Computed values

At the HSE06 on r²SCAN geometries level, a Ga atom (bonded to 4 O at 1.84 to 1.92 Å) in InGaZnO4 in a low-density amorphous state at 5.53 g/cm³ (defect-free quenched configuration #7) (remark: such values missed their lab check; a learned potential made the glass; the sign means little, as η is near 1) shows a gallium-71 quadrupolar coupling C_Q of 12.3 MHz.